gaseous ScH(NH2) (name: amidohydridoscandium) was studied in ωB97M-V//ωB97X-D3(BJ) (remark: not checked against measurements; a ground state's spin is unsure), where its first adiabatic ionization energy (cation relaxes to a rearranged structure) equals 6.31 eV.
ScNiSi3 in Cmmm (r2SCAN structure, axes c < a < b) was studied in HSE06, where its ballistic conductance per unit area across the (111) plane equals 0.443 ×10¹⁵ S/m².
Within r²SCAN, an O atom (bonded to 1 In and 2 Ga at 1.82 to 2.13 Å) in amorphous InGaZnO_x (In/Ga/Zn molar ratio 1/2/1) (defect-free, melt-quenched sample 2) (remark: such values missed their lab check; a learned potential made the glass) is found to have a ¹⁷O quadrupole coupling C_Q (eQV_zz/h) of 4.85 MHz and a η (EFG) of 0.29.
the gas-phase dissociative ionization e⁻ + HfCl4(NHMe2) → HfCl3(NHMe2) + Cl⁺ + 2 e⁻ was studied in ωB97M-V//ωB97X-D3(BJ) (remark: not checked against measurements), where its thermodynamic threshold (T = 0 K) equals 18.12 eV.
An In atom (with a share of the trapped electrons; neighbours O at 2.07, 2.13, 2.18 and 2.37 Å; nearest metal In at 2.88 Å; 2.19 Å from the defect) at an O vacancy holding one H (charge -1; as H on metal; the missing O was bonded to 4 In; nearest metals In at 2.0 Å, In at 2.1 Å, In at 2.2 Å, In at 2.8 Å and Ga at 3.3 Å) in amorphous indium-gallium oxide (1:2 In:Ga) was studied in LAK ΔSCF on r²SCAN geometries (remark: not checked against measurements; a learned potential made the glass; metals trap two of the electrons, and in HSE06 such forms are almost never as stable as charge +1; without the cell's charged background, about 0.2 eV higher per unit of positive charge), where its In 3d core-level shift (CLS) from the mean In binding energy in the pristine film equals -0.49 eV.
F⁻-mediated Si–Si scission of SiH(GeH3)2-SiH3 (a cluster representing SiGe) in aqueous medium (microsolvated by 3 extra waters, 1 mol/L etchant, associative route) was studied in r²SCAN-D4/SMD//B3LYP-D4 (remark: this method missed its lab check; the vibrations don't confirm a saddle), where its Gibbs free energy of the first transition state (Si-F bond formation) relative to the separated reactants at 25 °C equals 56.6 kJ mol⁻¹.
a two-atom system of uncharged N and Ga in free space (collision: head-on, energy: CM frame, electronic state: lowest found) was studied in scalar-relativistic Hartree-Fock (remark: not checked against measurements), where its distance of closest approach at 3000 eV equals 0.2354 Å.
Within r²SCAN+rVV10//rev-vdW-DF2, the reaction cyclo[C(CCH2)CCHCHCH]* → cyclo[CCCHCHCH]* + CH2C* on Ru/Si-terminated CsCl-type RuSi(110) (remark: the same calculation in rev-vdW-DF2 missed its lab check) is found to have an activation energy from the adsorbed reactant of 1.79 eV.
Within transition-state theory on rev-vdW-DF2//r²SCAN+rVV10, (cyclopentadienyl)tris(dimethylamido)hafnium adsorbed on a full inhibitor layer of trichloro(propyl)silane (bound by Si(nPr)Cl3 → SiC3H7Cl* + 2 Cl*; 1.3 per nm²), less one molecule per cell, on bare Ru(0001) slab (10 Pa gas pressure, 1.57 nm² cell) (remark: not checked against measurements; the inhibitors move aside, over an unknown barrier; with estimated vibrations) is found to have a common logarithm of the fraction of sites occupied by the intact molecule at equilibrium at 250 °C, disregarding reactions of 0.0.
Within LAK + Landauer transport, the bcc Mo(110)/fcc Rh(111) interface (layers listed bottom to top, 5:6 commensurate supercell, up to 2.2% strain, close-packed directions misaligned by 19° between successive crystals) (remark: the same calculation in r2SCAN missed its lab check; an idealized interface) is found to have an areal resistance of 1.17 fΩ m², an electron reflection coefficient R (mean), bottom Mo side incidence of 49.9 %, a ⟨R⟩ for electrons impinging from the top Rh lead of 76.3 % and a Landauer conductance divided by cross-sectional area of 0.5390 ×10¹⁵ S/m².
IrH(CO)3* on Al/Ir-terminated IrAl(110) was studied in rev-vdW-DF2 (remark: some starts fell apart, so it may be short-lived), where its Ir–H bond distance in the adsorbate equals 1.94 Å.
Within r²SCAN-D4//ωB97X-D3(BJ), the gas-phase dissociative ionization e⁻ + ReO2Me → Re(O)Me⁺ + O + 2 e⁻ (remark: not checked against measurements; a ground state's spin is unsure) is found to have a thermodynamic threshold (T = 0 K) of 15.29 eV.
One impact of a neutral 15 eV He atom on bare W(100) (incident along the normal, on a line that passes 0.19 Å from W 1.5 Å below the top and 0.21 Å from W 4.7 Å below the top, slab at 0 K) was studied in r²SCAN molecular dynamics (remark: not checked against measurements; one trajectory, not a mean), where its kinetic energy of the scattered He equals 13.89 eV, its ratio of outgoing to incoming kinetic energy for scattered helium equals 92.6 %, its polar emission angle of reflected helium, measured from the target normal equals 27 deg and its total scattering angle of reflected He with respect to the incident beam direction equals 153 deg.
(benzene)(1,3-cyclohexadiene)ruthenium adsorbed on amorphous SiO2 with 2.1 OSiMe3 and 2.1 OH per nm² (adsorbed as the whole molecule, 0.69 per square nanometre) was studied in ωB97M-V//r²SCAN+rVV10 (remark: not checked against measurements; one small patch, and a learned potential made the glass; the surface is metastable, as it has a lower form), where its electronic adsorption energy ΔE_ads, exothermic negative equals -0.91 eV.
A Si atom (in C4H12NSi; bonded to 2 C and N, and to Ge of the surface) of reacted SiMe2(NMe2)2 (split into C4H12NSi (on Ge and Si) and C2H6N (on Si)) on pristine Si0.5Ge0.5(100) with buckled dimers in a p(2×2) arrangement (coverage 0.82 × 10¹⁴ cm⁻²) was studied in PBEsol ΔSCF on r²SCAN+rVV10 geometries (remark: not checked against measurements; one random arrangement of the alloy; other products may be lower), where its Si 2p3/2 core-level shift (CLS) referenced to Si with 2 N and 2 C bonded neighbours in an isolated SiMe2(NMe2)2 molecule equals 0.06 eV.
A Zn atom (neighbours O at 2.04, 2.04, 2.06, 2.25 and 2.30 Å; nearest metal In at 3.01 Å; 2.76 Å from the defect) at interstitial H (charge +1; as a hydroxyl; nearest metals Zn at 2.4 Å, In at 2.7 Å, In at 2.7 Å, Zn at 2.8 Å and In at 2.9 Å) in amorphous indium-zinc oxide (2:1 In:Zn) was studied in HSE06 on r²SCAN geometries (remark: such values missed their lab check; a learned potential made the glass; includes a lasting rearrangement of the glass; the sign means little, as η is near 1), where its ⁶⁷Zn quadrupole coupling C_Q (eQV_zz/h) equals 20.3 MHz and its η (EFG) equals 0.98.